formula	space group	case	theory	remark	result
the gas-phase dissociative ionization e⁻ + MgCl(SMe) → Mg(SMe)⁺ + Cl + 2 e⁻	-	-	ωB97M-V//ωB97X-D3(BJ)	not checked against measurements	0 K thermochemical threshold energy 11.81 eV
reaction Ti(N(CH3)2)2Cp(NH)* → Ti(N(CH3)2)2(Cp)* + NH* on N/Ti-terminated TiN(100)	-	-	harmonic transition-state theory on r²SCAN+rVV10//rev-vdW-DF2	the same calculation in rev-vdW-DF2 missed its lab check on barriers; only an estimate, as no saddle converged	log10(k_1/s⁻¹), forward step, T = 200 °C -7.1; log10(k_1/s⁻¹), forward step, T = 300 °C -3.7; log10(k_1/s⁻¹), forward step, T = 400 °C -1.3; 300 °C reverse rate constant per site at unit coverages, log10(k/s⁻¹) 3.6
polar orthorhombic (Pca21) HfO2 with Tm on 12.5% of the cation sites and compensating vacancies on 3.12% of the O sites	-	stress-free, one quasi-random Hf28Tm4O62 cell	r²SCAN	not checked against measurements	Hill-averaged bulk modulus 210 GPa; VRH shear modulus 95 GPa
single Ru atom on freestanding monolayer 1H-WS2 with an O_S substitutional defect in the upper face	-	where it lands from above, in a periodic sheet of 81 atoms	HSE06+rVV10 on r²SCAN+rVV10 geometries	-	absolute HOMO level on the vacuum scale, atom side -5.16 eV; LUMO energy referenced to vacuum at the atom-bearing face -3.76 eV
V_O defect in the interface region of a-HfO2 on a-InGa3Zn2O8	-	1.0 Å into the amorphous HfO2 from interface 1, total charge +2, reaction: H in the O vacancy + H on a nearby anion → the vacancy + H2	HSE06 + transition-state theory with a kT/h prefactor	one path at one site in one model; the H2 is bound to the site; the reactants have a lower arrangement; not checked against measurements	log10(k_f/s⁻¹) with zero-point energy correction at 125 °C 6.5; log10(k_f/s⁻¹) with zero-point energy correction at 400 °C 9.4
the gas-phase silylation Al(CH3)2Cl + SiH4 → Al(SiH3)(CH3)2 + HCl	-	-	PW6B95-D3(BJ)//ωB97X-D3(BJ)	not checked against measurements	enthalpy change from reactants to products at 298 K 169.9 kJ mol⁻¹
ring cleavage of cyclo[BBB]* to give BBB* on the (10-15) facet of Ru	-	-	optB88-vdW//rev-vdW-DF2	not checked against measurements	energy change of the surface reaction, each species adsorbed on its own -0.58 eV
aqueous cleavage of the Ga-O bond of Ga(OH)2(H2O)-OIn(OH)2(H2O) (a cluster model of an oxide of In, Ga, Zn or Sn, such as IGZO or ITO) by H2O2 (keeping its O-O bond)	-	3 further explicit waters, etchant at 1 mol/L, a path on which the metal first binds the new group	r²SCAN-D4/SMD//B3LYP-D4	this method missed its lab check; the change with temperature is unreliable; the metal has fewer neighbors than in many solids, so may react far more easily than its film; the metal may hold too few waters; ωB97M-V's barriers on metals are below measured ones; forms with a further bridge, which can be much lower, were left out	log10 of the reaction rate per bond in 1/s from the Eyring equation at 80 °C with 1 M etchant 7.7
vacant O site with 2 N occupying 2 adjacent O sites, near the amorphous Al2O3/amorphous InGaZnO4 interface	-	2.4 Å into the amorphous InGaZnO4 from interface 1	HSE06	one site in one model; the defect moves or rebonds away from this site	net spin magnetic moment in charge state 0 0.00 μB
amorphous In-Ga-Zn oxide (In:Ga:Zn = 1:1:2)	-	O atom (of a hydroxyl; neighbours Zn at 1.89 Å (which has 4 O), Zn at 1.94 Å (4 O), In at 2.29 Å (6 O); H at 1.002 Å; 1.0 Å from the defect) at interstitial H (charge -1; as a hydroxyl; nearest metals Zn at 2.6 Å, Zn at 2.6 Å, Ga at 2.6 Å, Ga at 2.6 Å and In at 2.9 Å)	HSE06 on r²SCAN geometries	such values missed their lab check; a learned potential made the glass; metals trap two of the electrons, and in HSE06 such forms are almost never as stable as charge +1; includes a lasting rearrangement of the glass	¹⁷O quadrupolar coupling constant C_Q -4.54 MHz; EFG asymmetry parameter η 0.38
V_O defect in the interface region of a-Al2O3 on a-InGa3Zn2O8	-	4.2 Å into the amorphous Al2O3 from interface 1, at a site bonded to 4 Al	HISS	one site in one model; a lower structure may be missing; the same calculation in HSE06 missed its lab check	effective electron correlation energy, U_eff, of the defect in charge state +1 -1.09 eV
La-doped wurtzite GaN with La on 16.7% of cation sites	-	(0001) film at +1% biaxial strain, one quasi-random Ga40La8N48 cell	LDA	not checked against measurements	piezoelectrically stiffened longitudinal sound velocity along the c axis 6.74 km/s
Al5Mo	#167	-	r²SCAN	not checked against measurements	electron-phonon coupling strength λ 0.308; λ_tr along the a axis 0.305; transport electron-phonon coupling constant λ_tr along c 0.345; logarithmic average phonon frequency ω_log 27.5 meV
bare Si(100), with buckled dimers (p(2×2))	-	Cl atom (in Cl2MoO; bonded to Mo; Cl-Mo 2.32 Å) of reacted MoOCl4 (split into Cl2MoO (on Si) and 2 × Cl (on Si)), coverage 0.85 per nm²	r²SCAN ΔSCF on r²SCAN+rVV10 geometries	its lab check passed, but had no case like this; other products may be lower; less sure, as electrons probably drifted into a level that the hole pulls down	Cl 2p3/2 core ionization energy (relative to the vacuum level of the surface with no adsorbate, calibrated using one experimental peak) 204.27 eV
(0001) slab in vacuum with 2 cation layers cleaved from bulk wurtzite AlN (space group P6_3mc)	-	bare, faces named by its polarization as cut	r²SCAN+rVV10	not checked against measurements; the film left that phase as it relaxed, and what it became depends on the search	separation of cation layers 1 and 2 (layer 1 at the face with positive polarization charge) 2.041 angstrom
bare amorphous InGaZnO4 substrate	-	C atom (bonded to H, 2 C and Ru; one of 8 alike) of intact adsorbed Ru(EtCp)2, coverage 0.86 per nm²	r²SCAN ΔSCF on r²SCAN+rVV10 geometries	not checked against measurements; one small patch, and a learned potential made the glass; a bond of the surface opens	core-level C 1s binding-energy shift (relative to C bonded to H, 2 C and Ru in gaseous Ru(EtCp)2, 1.43, 1.43 and 2.18 Å from its heavy neighbours) 1.31 eV; initial-state part of the C 1s shift (relative to C bonded to H, 2 C and Ru in gaseous Ru(EtCp)2, 1.43, 1.43 and 2.18 Å from its heavy neighbours) 2.23 eV; final-state (screening) part of the C 1s shift (relative to C bonded to H, 2 C and Ru in gaseous Ru(EtCp)2, 1.43, 1.43 and 2.18 Å from its heavy neighbours) -0.92 eV
the reaction CH3CH* → CH3* + CH* on Si-terminated NbSi2(10-12)	-	-	harmonic transition-state theory on optB88-vdW//rev-vdW-DF2	the same calculation in rev-vdW-DF2 missed its lab check on barriers	log10(k_1/s⁻¹), forward step, T = 200 °C -5.4; log10(k_1/s⁻¹), forward step, T = 300 °C -2.2; log10(k_1/s⁻¹), forward step, T = 400 °C 0.1; 300 °C reverse rate constant per site at unit coverages, log10(k/s⁻¹) -6.6
gas-phase reaction Ir(MeCp)(chd) + H2 → IrH(chd) + MeCpH	-	chd: 1,3-cyclohexadiene	CCSD(T)//PBE0-D3(BJ)	not checked against measurements; the saddle lies below the separated products; oxidative addition wasn't searched	enthalpy of activation at 298 K (one step, relative to separated reactants) 154.0 kJ mol⁻¹
Cl atom loss from gaseous IrCl2(NH2) to form IrCl(NH2)	-	-	CCSD(T)//ωB97X-D3(BJ)	not checked against measurements; includes a large, rough spin-orbit shift; a ground state's spin is unsure; spin-contaminated	BDE at 0 K 3.13 eV
reaction Mo((CH3)3CN)(N(CH3)2)* → Mo((CH3)3CN)* + N(CH3)2* on Si-terminated Mo3Si(110)	-	-	harmonic transition-state theory on r²SCAN+rVV10//rev-vdW-DF2	the same calculation in rev-vdW-DF2 missed its lab check on barriers	log10(k_1/s⁻¹), forward step, T = 200 °C 2.6; log10(k_1/s⁻¹), forward step, T = 300 °C 4.4; log10(k_1/s⁻¹), forward step, T = 400 °C 5.6; 300 °C reverse rate constant per site at unit coverages, log10(k/s⁻¹) 6.9
amorphous Ga-Zn oxide (Ga:Zn = 1:1)	-	Zn atom (bonded to 4 O; 3.64 Å from the defect) at an O vacancy holding two H (charge +2; as one H on metal and a hydroxyl; the missing O was bonded to 2 Ga and 1 Zn; nearest metals Ga at 1.7 Å, Ga at 2.1 Å, Zn at 2.2 Å, Zn at 3.3 Å and Zn at 3.5 Å)	r²SCAN	not checked against measurements; a learned potential made the glass; without the cell's charged background, about 0.2 eV higher per unit of positive charge; with the core hole its sign may differ	Zn 1s BE shift (initial state only) vs. mean Zn BE of the defect-free film -0.22 eV; Zn 1s BE shift (initial state only, same atom, defective minus pristine) 0.12 eV
clean W(110) compared with amorphous SiO2 with an OH density of 4.1 nm⁻²	-	initial uptake of dimethylbis(methylcyclopentadienyl)hafnium after the inhibitor aniline (100 Pa; a layer with a one-molecule gap in each cell wherever it stays), precursor at 10 Pa	transition-state theory on rev-vdW-DF2//r²SCAN+rVV10 (no better than guessing on published processes)	this method missed its lab check on sticking probabilities; first steps on ideal surfaces, not a film's selectivity; one patch of a glass that a learned potential made; the slab has a lower form; this approach missed its lab check on selectivity; uptake on W(110) may be too high	log10 of the uptake selectivity for W(110) over SiO2 (ratio of rates) at 150 °C 1.4; log10 of the uptake selectivity for W(110) over SiO2 (ratio of rates) at 250 °C 2.3; log10 of the uptake selectivity for W(110) over SiO2 (ratio of rates) at 350 °C 2.9
wurtzite ZnO	P63mc	Ru on Zn's site, charge +3, spin 1/2, about Cs symmetry, nucleus: O with 3 Zn at 1.96 to 1.99 Å and 1 Ru at 2.08 Å, 2.08 Å from the atom with the most spin	r²SCAN on HSE06 geometries	in a test radical the isotropic part was over 25% off the all-electron value	isotropic hyperfine parameter a for ¹⁷O 1.42 MHz; ¹⁷O dipolar hyperfine coupling T (A∥ = a_iso + 2T) -1.60 MHz
thermal ALD of TaN on N-terminated ε-TaN(10-11) from TaF5, then H2, then NH3	-	doses: 10 Pa for 2 s then 100 Pa for 10 s then 100 Pa for 10 s, with 5 s purges	a mean-field microkinetic model on RPBE//rev-vdW-DF2 (worse than guessing on published processes)	this model missed its lab check; the model lacks some of a nitride's states, so a lack of growth may be false; no growth of TaN; that may be false, as this functional puts deposition too far uphill	net number of N atoms deposited per unit area per cycle at 100 °C 0.00 atoms/nm²; net number of Ta atoms deposited per unit area per cycle at 100 °C 0.00 atoms/nm²